Calculated properties

Task: estimate the ωB97M-V/SMD//B3LYP-D4 result for hydrolytic cleavage of the silicon–oxygen bond of the SiO$_{2}$ model compound SiF$_{3}$-OSiH$_{3}$ by H2O in an aqueous medium (no extra explicit waters, [etchant] = 1 mol/L, by an associative mechanism) (remark: this method missed its lab check).
Answer: Gibbs energy of the reactant complex relative to the separated reactants (25 °C) 11.7 kJ/mol, Gibbs energy of the first transition state relative to the separated reactants (Si-O forms, 25 °C) 23.0 kJ/mol, Gibbs energy of the first intermediate relative to the separated reactants (adduct, 25 °C) 19.1 kJ/mol, Gibbs energy of the second transition state relative to the separated reactants (H transfer, 25 °C) 112.0 kJ/mol, Gibbs energy of the second intermediate relative to the separated reactants (adduct, 25 °C) 37.0 kJ/mol and Gibbs energy of the third transition state relative to the separated reactants (Si-O breaks, 25 °C) 39.3 kJ/mol

Task: estimate the DLPNO-CCSD(T)/CBS//B3LYP-D4 plus ωB97M-V/SMD solvation result for the aqueous cleavage of the Si-Si bond of SiH3-SiH3 (a cluster model of silicon) by water (2 further explicit waters, in pure water, direct path with no adduct) (remark: this method missed its lab check).
Answer: Gibbs energy of the reactant complex relative to the separated reactants (25 °C) 24.0 kJ/mol, Gibbs energy of the transition state relative to the separated reactants (Si-O forms, Si-Si breaks and H transfer, 25 °C) 160.6 kJ/mol and Gibbs energy of the product complex relative to the separated reactants (25 °C) -49.9 kJ/mol

Task: estimate the ωB97M-V/C-PCM//B3LYP-D4 result for scission of the Sn-O linkage in Sn(OH)$_{3}$-OSn(OH)$_{2}$CH$_{3}$, a cluster model for a tin-oxo photoresist, by the HF$_{2}$⁻ anion in water (1 M etchant, 3 more waters treated explicitly, bond from the metal to the incoming group forms first) (remark: this method missed its lab check; includes the metal's uptake of water; the metal may hold too few waters; forms with a further bridge, which can be much lower, were left out).
Answer: Gibbs energy of the reactant complex relative to the separated reactants (25 °C) -46.9 kJ/mol, Gibbs energy of the first transition state relative to the separated reactants (Sn-F forms, 25 °C) -27.5 kJ/mol, Gibbs energy of the first intermediate relative to the separated reactants (with the bond whole and a new group other than water on the metal, 25 °C) -88.5 kJ/mol, Gibbs energy of the second transition state relative to the separated reactants (Sn-F forms, 25 °C) -54.9 kJ/mol, Gibbs energy of the second intermediate relative to the separated reactants (with the bond whole and a new group other than water on the metal, 25 °C) -113.1 kJ/mol and Gibbs energy of the third transition state relative to the separated reactants (Sn-O breaks, 25 °C) -64.6 kJ/mol

Q: What does r²SCAN-D4/SMD//B3LYP-D4 give for the aqueous cleavage of the Si-C bond of Si(OH)-CH2 at a corner of the cage Si4(CH2)6, whose other corners bear H (a cluster model of SiC) by water (3 further explicit H2O molecules, in water alone, dissociative path) (remark: this method missed its lab check)?
A: The Gibbs energy of the reactant complex relative to the separated reactants (25 °C) is 14.5 kJ/mol, the Gibbs energy of the first transition state relative to the separated reactants (Si-C breaks and 3 H transfers, 25 °C) is 182.8 kJ/mol, the Gibbs energy of the intermediate relative to the separated reactants (with the bond broken and nothing in its place, 25 °C) is 92.0 kJ/mol and the Gibbs energy of the product complex relative to the separated reactants (25 °C) is -58.2 kJ/mol.

Q: What does ωB97M-V/SMD//B3LYP-D4 give for the aqueous cleavage of the Hf-O bond of Hf(OH)3-OHf(OH)3 (a cluster model of HfO2) by water (6 further explicit waters, in pure water, hydrolysis) (remark: this method missed its lab check; includes the metal's uptake of water; the metal may hold too few waters; forms with a further bridge, which can be much lower, were left out)?
A: The Gibbs energy of the reactant complex relative to the separated reactants (25 °C) is -129.1 kJ/mol, the Gibbs energy of the transition state relative to the separated reactants (Hf-O breaks, 25 °C) is -79.5 kJ/mol and the Gibbs energy of the product complex relative to the separated reactants (25 °C) is -106.1 kJ/mol.

Q: What does r²SCAN-D4/SMD//B3LYP-D4 give for Ge-Si bond breaking by HF(aq) plus H$_{3}$O⁺(aq) in SiGe modeled as a GeH$_{2}$(SiH$_{3}$)-SiH$_{3}$ cluster (3 additional explicit waters, 1 M preassociated etchant, dissociative mechanism) (remark: this method missed its lab check)?
A: The Gibbs energy of the reactant complex relative to the separated reactants (25 °C) is 31.0 kJ/mol, the Gibbs energy of the first transition state relative to the separated reactants (Ge-Si breaks and 2 H transfers, 25 °C) is 178.3 kJ/mol, the Gibbs energy of the intermediate relative to the separated reactants (with the bond broken and nothing in its place, 25 °C) is 144.7 kJ/mol and the Gibbs energy of the product complex relative to the separated reactants (25 °C) is 25.7 kJ/mol.

Q: What does PBE0-D3(BJ)/SMD//B3LYP-D4 give for aqueous acid attack by H$_{3}$O⁺ on cluster-modeled SiO$_{2}$ (Si(OSiH$_{3}$)$_{2}$(OH)-OH) with hydrolytic Si-O bond rupture (associative attack at 1 molar etchant, with 3 more water molecules included explicitly) (remark: this method missed its lab check; probably too high, as the hydronium must stay beside the bond)?
A: The Gibbs energy of the reactant complex relative to the separated reactants (25 °C) is 29.4 kJ/mol, the Gibbs energy of the first transition state relative to the separated reactants (Si-O forms, 25 °C) is 74.3 kJ/mol, the Gibbs energy of the intermediate relative to the separated reactants (adduct, 25 °C) is 67.5 kJ/mol, the Gibbs energy of the second transition state relative to the separated reactants (Si-O breaks, 25 °C) is 71.7 kJ/mol and the Gibbs energy of the product complex relative to the separated reactants (25 °C) is 29.5 kJ/mol.

Q: What does LC-ωPBE-D3(BJ)/SMD//B3LYP-D4 give for the aqueous cleavage of the Si-H bond of SiH(OH)2-H by OH⁻ (3 further explicit waters, etchant at 1 mol/L, associative path) (remark: this method missed its lab check)?
A: The Gibbs energy of the reactant complex relative to the separated reactants (25 °C) is -1.2 kJ/mol, the Gibbs energy of the first transition state relative to the separated reactants (Si-O forms, 25 °C) is 47.2 kJ/mol, the Gibbs energy of the first intermediate relative to the separated reactants (adduct, 25 °C) is 7.8 kJ/mol, the Gibbs energy of the second transition state relative to the separated reactants (Si-H breaks, 25 °C) is 36.6 kJ/mol, the Gibbs energy of the second intermediate relative to the separated reactants (with the bond broken and a new group on the center, 25 °C) is 6.2 kJ/mol and the Gibbs energy of the third transition state relative to the separated reactants (H transfer, 25 °C) is 12.0 kJ/mol.

Q: What does ωB97M-V/SMD//B3LYP-D4 give for the aqueous cleavage of the Si-O bond of Si(OSiH3)(OH)2-OSiH3 (a cluster model of SiO2) by HF2⁻ (1 further explicit water, etchant at 1 mol/L, associative path) (remark: this method missed its lab check; with so few waters the separated reactants lie too high, so the etchant seems too reactive)?
A: The Gibbs energy of the reactant complex relative to the separated reactants (25 °C) is 8.8 kJ/mol, the Gibbs energy of the first transition state relative to the separated reactants (Si-F forms, 25 °C) is 38.2 kJ/mol, the Gibbs energy of the intermediate relative to the separated reactants (adduct, 25 °C) is 26.1 kJ/mol, the Gibbs energy of the second transition state relative to the separated reactants (Si-O breaks and H transfer, 25 °C) is 35.8 kJ/mol and the Gibbs energy of the product complex relative to the separated reactants (25 °C) is 11.4 kJ/mol.

Q: What does r²SCAN-D4/SMD//B3LYP-D4 give for In-N bond breaking by HF(aq) plus H$_{3}$O⁺(aq) in InN modeled as an In(NH$_{2}$)$_{2}$(NH$_{3}$)-NHIn(NH$_{2}$)$_{2}$(NH$_{3}$) cluster (3 additional explicit water molecules, 1 M preassociated etchant, incoming ligand binds to the metal first) (remark: this method missed its lab check; includes the metal's uptake of water; the metal may hold too few waters; forms with a further bridge, which can be much lower, were left out)?
A: The Gibbs energy of the reactant complex relative to the separated reactants (25 °C) is -420.8 kJ/mol, the Gibbs energy of the first transition state relative to the separated reactants (In-F forms, 25 °C) is -383.7 kJ/mol, the Gibbs energy of the intermediate relative to the separated reactants (with the bond whole and a new group other than water on the metal, 25 °C) is -437.7 kJ/mol, the Gibbs energy of the second transition state relative to the separated reactants (In-N breaks, 25 °C) is -354.2 kJ/mol and the Gibbs energy of the product complex relative to the separated reactants (25 °C) is -431.2 kJ/mol.

Task: estimate the ωB97M-V/SMD//B3LYP-D4 result for OH⁻-induced rupture of the Si–C bond of SiF$_{3}$-CH$_{2}$CH$_{2}$SiH$_{3}$ (a molecular model of SiC or SiCO) in aqueous media (associative attack at 1 molar etchant, with 3 more water molecules included explicitly) (remark: this method missed its lab check).
Answer: Gibbs energy of the reactant complex relative to the separated reactants (25 °C) 32.3 kJ/mol, Gibbs energy of the intermediate relative to the separated reactants (adduct, 25 °C) -52.1 kJ/mol, Gibbs energy of the second transition state relative to the separated reactants (Si-O forms, Si-C breaks and H transfer, 25 °C) 90.2 kJ/mol and Gibbs energy of the product complex relative to the separated reactants (25 °C) -156.2 kJ/mol

Q: What does ωB97M-V/SMD//B3LYP-D4 give for the aqueous cleavage of the Si-N bond of Si(OH)3-N(CH3)SiH3 (a cluster model of SiCN) by acid hydrolysis with H3O⁺ (3 further explicit waters, etchant at 1 mol/L, associative path) (remark: this method missed its lab check)?
A: The Gibbs energy of the reactant complex relative to the separated reactants (25 °C) is 15.9 kJ/mol, the Gibbs energy of the first transition state relative to the separated reactants (Si-O forms, 25 °C) is 27.6 kJ/mol, the Gibbs energy of the intermediate relative to the separated reactants (adduct, 25 °C) is 15.5 kJ/mol, the Gibbs energy of the second transition state relative to the separated reactants (Si-N breaks and H transfer, 25 °C) is 32.2 kJ/mol and the Gibbs energy of the product complex relative to the separated reactants (25 °C) is -49.4 kJ/mol.